DFT results

BLYP gives KLaHf2O6 (Amm2) (remark: doubtful: it includes the strain energy of another functional's geometry) an energy of formation of -3.43 eV/atom.

hybrid DFT (HSE06) predicts that cubic K3AlF6 (relaxed from Immm) has an energy of formation of -3.29 eV/atom. Measurements on K3AlF6 (I41/a) find a formation enthalpy of -3358.1 kJ/mol.

MACE-MPA-0 (machine-learned potential) gives Sc3As2Se (#15) an energy of formation of -1.50 eV/atom.

r²SCAN+rVV10 gives hexagonal Mn3Sn (P63/mmc) an energy of formation of -0.08 eV/atom.

r²SCAN+rVV10 gives TaNiSi3 (Cmmm) an energy of formation of -0.18 eV/atom.

hybrid DFT (HSE06) gives SrPd2Si2 (#129) an energy of formation of -0.78 eV/atom.

rev-vdW-DF2 predicts that LuHI2 (#194) has an energy of formation of -1.36 eV/atom.

DFT (r2SCAN) gives Ga7P6Sb (#160) an energy of formation of -0.43 eV/atom.

PET-OMAD-S (machine-learned potential) predicts that Sc2Pd4ZnIn (#12) (C2/m-ordered) has an energy of formation of -0.82 eV/atom.

DFT (r2SCAN) predicts that BaBi2O4 (#63) has an energy of formation of -1.73 eV/atom.

DFT (PBEsol) predicts that Ag3In5 (#47) has an energy of formation of 0.03 eV/atom.

DFT (LDA) gives C12H10Cl2ZnN2O4 (#2) (remark: doubtful: it includes the strain energy of another functional's geometry) an energy of formation of -0.50 eV/atom.

rev-vdW-DF2 predicts that Mg2TeCl2 (#164) has an energy of formation of -1.50 eV/atom.

DFT (r2SCAN) gives Mn2IrCo2PdGa2 (#42) an energy of formation of -0.40 eV/atom.

LAK predicts that TiTa4W5 (#123) (remark: doubtful: it includes the strain energy of another functional's geometry) has an energy of formation of 0.00 eV/atom.

DFT (r2SCAN) predicts that In4NP2As (Pmm2) has an energy of formation of -0.22 eV/atom.

DFT (LDA) gives RuCo4 (I4/m) (remark: doubtful: it includes the strain energy of another functional's geometry) an energy of formation of 0.11 eV/atom.

hybrid DFT (HSE06) gives Ga2SeS (P2/m) (remark: doubtful: it includes the strain energy of another functional's geometry) an energy of formation of -0.59 eV/atom.

PET-OMat-S (machine-learned potential) predicts that Sc2Co3Al (#194) has an energy of formation of -0.45 eV/atom.

DFT (r2SCAN) gives Al3P2As (#71) an energy of formation of -0.34 eV/atom.

r²SCAN+D3(BJ) predicts that Al2NP (#160) has an energy of formation of -0.84 eV/atom.

hybrid DFT (HSE06) predicts that MgCu2HfTe4 (I-42m) has an energy of formation of -0.59 eV/atom.

PET-OMat-S (machine-learned potential) gives Al5HfN6 (#12) an energy of formation of -1.17 eV/atom.

DFT (r2SCAN) gives Rb4KNaSb2 (P-6m2) an energy of formation of -0.53 eV/atom.

MACE-MPA-0 (machine-learned potential) gives Y4Hf3Si3O18 (Cm) an energy of formation of -3.32 eV/atom.

mBEEF predicts that HfZrV2N4 (P3m1) (remark: doubtful: it includes the strain energy of another functional's geometry) has an energy of formation of -1.04 eV/atom.

PET-OMat-S (machine-learned potential) gives MnFe3Ge4 (#146) an energy of formation of -0.10 eV/atom.

RPA@r²SCAN gives Ni2In-type Cu2In an energy of formation of 0.00 eV/atom. Measurements on it find a formation enthalpy of -24 kJ/mol (η).

WC predicts that ScInGaAlO6 (#146) (remark: doubtful: it includes the strain energy of another functional's geometry) has an energy of formation of -2.47 eV/atom.

DFT (r2SCAN) predicts that BaIr (#62) (remark: doubtful) has an energy of formation of -0.31 eV/atom.

DFT (r2SCAN) gives La2Au6In (#225) an energy of formation of -0.64 eV/atom.

DFT (PBEsol) gives SmSnO (#129) an energy of formation of -2.05 eV/atom.